DFT results

Within r²SCAN-D4/SMD//B3LYP-D4, the aqueous cleavage of the Si-O bond of Si(CH2Cl)(OH)2-OSiH3 (a cluster model of a low-k film or a silane's monolayer) by HF (3 further explicit waters, etchant at 1 mol/L, associative path) (remark: this method missed its lab check; in ωB97M-V/SMD it lies below a neighboring minimum, so is no barrier from that side) is found to have a ΔG of TS2 vs. separated reactants (H transfer, 25 °C) of 38.4 kJ mol⁻¹ and a relative Gibbs energy of TS3 (Si-O scission, 25 °C, separated reactants = 0) of 41.8 kJ mol⁻¹.
Within ωB97M-V/C-PCM//B3LYP-D4, aqueous Sn-O scission with H3PO4 as the etching species (Sn(OH)3-OSn(OH)3 cluster for SnO2) (3 additional explicit waters, etchant concentration 1 mol/L, via initial coordination of the entering group to the metal) (remark: this method missed its lab check; in ωB97M-V/SMD it lies below a neighboring minimum, so is no barrier from that side; includes the metal's uptake of water; the metal may hold too few waters; forms with a further bridge, which can be much lower, were left out) is found to have a G(TS2, 2 H transfers) − G(separated reactants) at 25 °C of -40.6 kJ mol⁻¹ and a relative Gibbs energy of TS3 (Sn-O scission, 25 °C, separated reactants = 0) of -49.6 kJ mol⁻¹.
Within LC-ωPBE-D3(BJ)/SMD//B3LYP-D4, the aqueous cleavage of the Si-O bond of Si(OH)3-OSi(OH)3 (a cluster model of SiO2) by acid hydrolysis with H3O⁺ (4 further explicit waters, etchant at 1 mol/L, associative path) (remark: this method missed its lab check; in ωB97M-V/SMD it lies below a neighboring minimum, so is no barrier from that side; probably too high, as the hydronium must stay beside the bond) is found to have a ΔG of TS2 vs. separated reactants (H transfer, 25 °C) of 71.5 kJ mol⁻¹.
Within r²SCAN-D4/SMD//B3LYP-D4, the aqueous cleavage of the Si-O bond of Si(OH)3-OPO(OH)2 (a cluster model of phosphosilicate glass) by water (helped by H3PO4) (with 3 extra explicit water molecules and 1 M etchant, via an associative route) (remark: this method missed its lab check; in ωB97M-V/SMD it lies below a neighboring minimum, so is no barrier from that side) is found to have a ΔG of TS2 vs. separated reactants (H transfer, 25 °C) of 12.9 kJ mol⁻¹.
Within r²SCAN-D4/SMD//B3LYP-D4, the hydrolytic cleavage in water, aided by H3PO4, of the silicon–fluorine bond of fluorinated SiO2 modeled as a Si(OSiH3)3–F cluster (with 3 extra explicit water molecules and 1 M etchant, via an associative route) (remark: this method missed its lab check; in ωB97M-V/SMD it lies below a neighboring minimum, so is no barrier from that side) is found to have a ΔG of TS2 vs. separated reactants (H transfer, 25 °C) of 44.0 kJ mol⁻¹.
Within LC-ωPBE-D3(BJ)/SMD//B3LYP-D4, Si(OSiH3)2F–OSiH3 + H2O (aqueous Si–O cleavage assisted by NH3, SiO2 cluster model) (with 3 extra explicit water molecules and 1 M etchant, via an associative route) (remark: this method missed its lab check; in ωB97M-V/SMD it lies below a neighboring minimum, so is no barrier from that side) is found to have a G(TS2, 2 H transfers) − G(separated reactants) at 25 °C of 47.3 kJ mol⁻¹ and a free energy of the third transition state (Si-O bond breaking with hydrogen transfer) with respect to the isolated reactants at 25 °C of 52.7 kJ mol⁻¹.
the aqueous cleavage of the Si-C bond of Si(CH2SiH3)2F-CH2SiH3 (a cluster model of SiC or SiCO) by water (3 further explicit waters, in pure water, associative path) was studied in LC-ωPBE-D3(BJ)/SMD//B3LYP-D4 (remark: this method missed its lab check; in ωB97M-V/SMD it lies below a neighboring minimum, so is no barrier from that side), where its ΔG of TS2 vs. separated reactants (H transfer, 25 °C) equals 109.9 kJ mol⁻¹.
the aqueous wet-etch step in which water breaks the Si-F bond of the post-halogen-etch silicon model cluster SiH2(SiH3)-F (in neat water with 3 additional explicit waters, associative route) was studied in PBE0-D3(BJ)/SMD//B3LYP-D4 (remark: this method missed its lab check; in ωB97M-V/SMD it lies below a neighboring minimum, so is no barrier from that side), where its G(TS2, 2 H transfers) − G(separated reactants) at 25 °C equals 57.1 kJ mol⁻¹ and its ΔG(separated reactants → TS3, 25 °C) for Si–F cleavage coupled with 2 H transfers equals 60.1 kJ mol⁻¹.
the aqueous Si-Si cleavage reaction between HF and the SiH2(OH)-Si(SiH3)3 cluster model of silicon (with 3 extra explicit water molecules and 1 M etchant, via an associative route) was studied in ωB97M-V/C-PCM//B3LYP-D4 (remark: this method missed its lab check; in ωB97M-V/SMD it lies below a neighboring minimum, so is no barrier from that side; the vibrations don't confirm a saddle), where its G(TS2) − G(separated reactants) for the Si–Si bond-breaking step at 25 °C equals 61.8 kJ mol⁻¹.
Within r²SCAN-D4/SMD//B3LYP-D4, aqueous Si-O scission with H3PO4 as the etching species (Si(OSiH3)2(OH)-OH cluster for SiO2) (with 3 extra explicit water molecules and 1 M etchant, via an associative route) (remark: this method missed its lab check; in ωB97M-V/SMD it lies below a neighboring minimum, so is no barrier from that side) is found to have a ΔG of TS2 vs. separated reactants (H transfer, 25 °C) of 45.7 kJ mol⁻¹.
Within LC-ωPBE-D3(BJ)/SMD//B3LYP-D4, the aqueous cleavage of the Si-O bond of Si(OSiH3)2(SiH3)-OSiH3 (a cluster model of silicon's native oxide) by water (3 further explicit waters, in pure water, associative path) (remark: this method missed its lab check; in ωB97M-V/SMD it lies below a neighboring minimum, so is no barrier from that side) is found to have a ΔG(separated reactants → TS2) for Si–O bond cleavage with transfer of hydrogen at 25 °C of 72.2 kJ mol⁻¹.
the aqueous cleavage of the Si-Ge bond of SiH2(OH)-GeH3 (a cluster model of SiGe) by OH⁻ (3 further explicit waters, etchant at 1 mol/L, associative path) was studied in ωB97M-V/C-PCM//B3LYP-D4 (remark: this method missed its lab check; in ωB97M-V/SMD it lies below a neighboring minimum, so is no barrier from that side), where its Gibbs free energy of TS2 (Si–Ge bond cleavage) relative to the separated reactants at 25 °C equals -7.9 kJ mol⁻¹.